Computed values

transgranular (lattice) diffusion of Ni in fcc Rh / DFT (r2SCAN) (remark: this method missed its lab check) / energy of the substitutional Ni above the most stable state of Ni there 0.00 eV / energy of the pair of substitutional Ni and a vacancy on Rh sites above the most stable state of Ni there 1.80 eV